{"formula": "D019 Ni3Zr", "sg": "P6_3/mmc, No. 194", "xc": "DFT (r2SCAN)", "heat of formation [eV atom⁻¹]": -0.4}
{"formula": "δ-elemental chromium", "xc": "DFT (r2SCAN)", "heat of formation [eV atom⁻¹]": 0.4}
{"formula": "cubic ZnRu2Ta", "sg": "Fm-3m, No. 225", "xc": "DFT (r2SCAN)", "heat of formation [eV atom⁻¹]": -0.4}
{"formula": "orthorhombic InZn2Mg2NS4", "sg": "Pca2_1, No. 29", "xc": "DFT (r2SCAN)", "heat of formation [eV atom⁻¹]": -1.0}
{"formula": "Y2O2(O2)", "sg": "P3121", "xc": "B3LYP", "heat of formation [eV atom⁻¹]": -3.3}
{"formula": "rhombohedral Ti2Pb2SrBa3O12", "sg": "R-3, No. 148", "xc": "DFT (r2SCAN)", "heat of formation [eV atom⁻¹]": -2.6}
{"formula": "tetragonal Ru2YSi2", "sg": "I4/mmm, No. 139", "xc": "DFT-PBEsol", "heat of formation [eV atom⁻¹]": -0.9}
{"formula": "NaMgZnAlS4", "sg": "I-4", "xc": "PBE0", "heat of formation [eV atom⁻¹]": -1.3}
{"formula": "tetragonal Al2GaZn2Ir5", "sg": "P4/mmm, No. 123", "xc": "DFT-PBEsol", "heat of formation [eV atom⁻¹]": -0.5}
{"formula": "HfO", "sg": "P-62m", "xc": "DFT (r2SCAN)", "heat of formation [eV atom⁻¹]": -2.8}
{"formula": "tetragonal V3MgO4", "sg": "I4/mmm, No. 139", "xc": "DFT (r2SCAN)", "heat of formation [eV atom⁻¹]": -2.4}
{"formula": "cubic SnTi3N", "sg": "Pm-3m, No. 221", "xc": "DFT (r2SCAN)", "heat of formation [eV atom⁻¹]": -1.0}